Calculated properties

| compound | case | method | remark | NQCC C_Q for ¹⁷O [MHz] |
|---|---|---|---|---|
| amorphous-phase InGaZnO4 | O atom (bonded to 1 In, 1 Ga and 1 Zn; 2.46 Å from the defect) at interstitial H (charge -1; as H on metal; nearest metals Ga at 1.5 Å, Zn at 2.3 Å, Ga at 2.5 Å, Ga at 2.9 Å and Zn at 3.0 Å) | HSE06 on r²SCAN geometries | such values missed their lab check; a learned potential made the glass; the structure isn't a minimum in HSE06; usually not the lowest form at this charge | 5.41 |